Relaxed structures from a DFT study of these cases:
- an inhibitor layer of (tert-butyl)(dimethylamino)dimethylsilane (bound by SiMe2(tBu)(NMe2) → SiC8H20N* + ½ H2) on bare Ru(0001)
- a full inhibitor layer of (tert-butyl)(dimethylamino)dimethylsilane (bound by SiMe2(tBu)(NMe2) → SiC8H20N* + ½ H2) on bare Ru(0001)

They can include metastable forms and reference structures, such as a clean host or a free molecule. Learned potentials proposed many of the starting structures, and made any amorphous part.

A slab (C16H40N2Ru100Si2), relaxed in r2SCAN+rVV10 with the first 50 atoms held:
160
Lattice="13.485 0 0 -6.7425 11.6784 0 0 0 25" pbc="T T F"
Ru 0 1.557 6
Ru 2.697 1.557 6
Ru 5.394 1.557 6
Ru 8.091 1.557 6
Ru 10.788 1.557 6
Ru -1.349 3.893 6
Ru 1.348 3.893 6
Ru 4.045 3.893 6
Ru 6.742 3.893 6
Ru 9.439 3.893 6
Ru -2.697 6.229 6
Ru 0 6.229 6
Ru 2.697 6.229 6
Ru 5.394 6.229 6
Ru 8.091 6.229 6
Ru -4.046 8.564 6
Ru -1.349 8.564 6
Ru 1.348 8.564 6
Ru 4.045 8.564 6
Ru 6.742 8.564 6
Ru -5.394 10.9 6
Ru -2.697 10.9 6
Ru 0 10.9 6
Ru 2.697 10.9 6
Ru 5.394 10.9 6
Ru 1.348 0.779 8.126
Ru 4.045 0.779 8.126
Ru 6.742 0.779 8.126
Ru 9.439 0.779 8.126
Ru 12.136 0.779 8.126
Ru 0 3.114 8.126
Ru 2.697 3.114 8.126
Ru 5.394 3.114 8.126
Ru 8.091 3.114 8.126
Ru 10.788 3.114 8.126
Ru -1.349 5.45 8.126
Ru 1.348 5.45 8.126
Ru 4.045 5.45 8.126
Ru 6.742 5.45 8.126
Ru 9.439 5.45 8.126
Ru -2.697 7.786 8.126
Ru 0 7.786 8.126
Ru 2.697 7.786 8.126
Ru 5.394 7.786 8.126
Ru 8.091 7.786 8.126
Ru -4.046 10.121 8.126
Ru -1.349 10.121 8.126
Ru 1.348 10.121 8.126
Ru 4.045 10.121 8.126
Ru 6.742 10.121 8.126
Ru 2.697 1.564 10.24
Ru 5.396 1.568 10.245
Ru 8.093 1.559 10.248
Ru 6.739 3.893 10.248
Ru -2.7 6.227 10.25
Ru -0.001 6.227 10.25
Ru -1.348 8.558 10.223
Ru 4.045 8.565 10.247
Ru 0.007 10.886 10.25
Ru 5.386 10.892 10.245
Ru 0.008 1.57 10.252
Ru 10.777 1.561 10.256
Ru -1.341 3.89 10.258
Ru 1.347 3.886 10.266
Ru 4.044 3.895 10.258
Ru 9.436 3.896 10.26
Ru 2.695 6.228 10.258
Ru 5.394 6.23 10.251
Ru 8.091 6.231 10.252
Ru -4.05 8.565 10.25
Ru 1.341 8.572 10.263
Ru 6.741 8.559 10.261
Ru -5.384 10.911 10.257
Ru -2.695 10.886 10.25
Ru 2.69 10.895 10.256
Ru 12.134 0.748 12.292
Ru 1.3 0.763 12.338
Ru 4.035 0.766 12.294
Ru 6.717 0.791 12.3
Ru 9.441 0.801 12.295
Ru 2.718 3.121 12.3
Ru 8.093 3.129 12.303
Ru 10.75 3.129 12.298
Ru 5.384 3.151 12.301
Ru 4.047 5.449 12.307
Ru 6.743 5.441 12.307
Ru -1.363 5.486 12.287
Ru 1.36 5.47 12.297
Ru 9.437 5.458 12.303
Ru -2.71 7.787 12.295
Ru -0.017 7.764 12.292
Ru 2.709 7.765 12.296
Ru 5.389 7.777 12.307
Ru 8.097 7.782 12.307
Ru -4.044 10.083 12.301
Ru 4.053 10.09 12.285
Ru 6.761 10.105 12.314
Ru -1.352 10.164 12.333
Ru -0.003 3.151 12.405
Ru 1.384 10.102 12.408
C 0.083 0.291 14.057
C -1.141 11.445 14.054
H 12.428 0.495 14.158
H 6.351 0.642 14.179
H 4.677 0.206 14.484
H 6.907 10.945 14.483
H 11.353 2.426 14.745
N -0.124 3.136 14.745
H -1.955 4.191 14.716
H -0.624 7.846 14.695
N 1.407 10.179 14.741
H 3.209 11.271 14.72
H 8.497 0.604 14.784
H 2.918 2.489 14.778
H 0.096 5.225 14.918
H 3.124 8.966 14.921
H 1.62 4.333 14.989
H 1.601 8.072 14.966
C -1.545 3.264 15.136
C 2.204 11.354 15.151
Si 0.629 1.576 15.307
C 0.577 4.319 15.303
C 2.094 8.987 15.294
Si -0.331 10.276 15.281
H -2.067 8.531 15.402
H 2.962 0.912 15.54
C -0.976 8.533 15.474
C 2.453 1.878 15.56
H -1.661 3.305 16.225
H 2.307 11.41 16.241
H 5.66 1.408 16.314
H 5.234 11.235 16.259
H 0.521 4.333 16.4
H -0.691 8.117 16.446
H 2.122 9.019 16.391
H 2.653 2.347 16.529
H -2.72 11.056 16.637
H 11.295 1.131 16.684
H 7.364 1.246 16.738
H -5.744 10.723 16.651
C 12.047 0.39 16.963
C 6.355 0.927 17.007
C -0.019 0.969 17.019
C -0.549 11.079 17.019
C -2.006 10.768 17.414
C -5.813 11.5 17.419
H 1.939 0.181 17.627
H -2.158 9.708 17.625
H 11.772 0.001 17.951
H 6.143 1.325 18.006
H -0.676 2.838 17.97
H 1.41 10.748 17.96
C 0.051 2.037 18.117
H 0.291 9.392 18.144
C 0.36 10.482 18.101
H 1.042 2.492 18.188
H -6.186 11.022 18.332
H -2.267 11.328 18.32
H -0.166 1.581 19.091
H 0.061 10.865 19.084
